Computed values

| formula | case | functional | remark | result |
|---|---|---|---|---|
| 8-formula-unit perovskite SrHfO3 cell containing 1 Sc and 1 Nb in place of Hf atoms | lowest arrangement found, stress-free, space group P-1 | PBEsol | not checked against measurements | lowest Γ-point optical phonon frequency (40-atom cell, no LO-TO splitting) 67 cm-1; maximum zone-center optical frequency ω_max for the 40-atom cell excluding LO-TO splitting 810 cm-1 |
| SrTiO3 perovskite | (110) film at +3% biaxial strain, space group Cc | PBEsol | not checked against measurements | lowest Γ-point optical phonon frequency (20-atom cell, no LO-TO splitting) 42 cm-1; maximum zone-center optical frequency ω_max for the 20-atom cell excluding LO-TO splitting 793 cm-1 |
| perovskite SrSnO3 | (001) film at -2% biaxial strain, space group P21/m | PBEsol | not checked against measurements | lowest Γ-point optical phonon frequency (20-atom cell, no LO-TO splitting) 90 cm-1; maximum zone-center optical frequency ω_max for the 20-atom cell excluding LO-TO splitting 745 cm-1 |
| (Sc, F) co-substituted perovskite SrHfO3 (1 Sc on Hf sites and 1 F on O sites per 8 formula units) | lowest arrangement found, stress-free, space group P1 | PBEsol | not checked against measurements | lowest Γ-point optical phonon frequency (40-atom cell, no LO-TO splitting) 70 cm-1; maximum zone-center optical frequency ω_max for the 40-atom cell excluding LO-TO splitting 804 cm-1 |
| Al-doped rutile TiO2 with 2 Al replacing Ti and 1 O vacancy per 16 formula units | lowest arrangement found, (100) film at +2% biaxial strain, space group P1 | PBEsol | not checked against measurements; the rutile cell can't hold a distortion that may lower it | lowest Γ-point optical phonon frequency (47-atom cell, no LO-TO splitting) 80 cm-1; maximum zone-center optical frequency ω_max for the 47-atom cell excluding LO-TO splitting 868 cm-1 |
| (001)-oriented TiO2/ZrO2 superlattice in the rutile structure | 7 and 1 cation planes in turn, stress-free, space group Pmna | PBEsol | not checked against measurements | lowest Γ-point optical phonon frequency (48-atom cell, no LO-TO splitting) 29 cm-1; maximum zone-center optical frequency ω_max for the 48-atom cell excluding LO-TO splitting 797 cm-1 |
| anatase TiO2 with 4 interstitial H and 1 Ti vacancy in 8 formula units | lowest arrangement found, stress-free, space group P1 | PBEsol | not checked against measurements | lowest Γ-point optical phonon frequency (27-atom cell, no LO-TO splitting) 70 cm-1; maximum zone-center optical frequency ω_max for the 27-atom cell excluding LO-TO splitting 3179 cm-1 |
| Al-doped rutile TiO2 with 2 Al replacing Ti and 1 O vacancy per 8 formula units | lowest arrangement found, (101) film at 0% biaxial strain, space group Cm | PBEsol | not checked against measurements | lowest Γ-point optical phonon frequency (23-atom cell, no LO-TO splitting) 93 cm-1; maximum zone-center optical frequency ω_max for the 23-atom cell excluding LO-TO splitting 851 cm-1 |